alpha-HfNCl by r2SCAN+D4, averaged at 300 K => mean hole mass 0.60 mₑ
KSbSe2 (R-3m) by r2SCAN+rVV10, averaged at 300 K => mean hole mass 1.13 mₑ